First-principles data

formula & symmetry & theory & remark & result \\
\hline
cubic Pt$_7$Ti & #225 & TPSS & doubtful: it includes the strain energy of another functional's geometry & formation enthalpy -0.41 eV atom⁻¹ \\
Mo5Pt4Mn & P4/mmm & PBEsol & - & elastic stiffness coefficient c$_{44}$ 178.1 GPa; isotropic Poisson ratio (VRH) 0.285; longitudinal wave velocity of the polycrystalline aggregate 5.736 km s⁻¹; polycrystalline shear wave velocity 3.146 km s⁻¹; θ$_D$ from elastic constants 428.2 K \\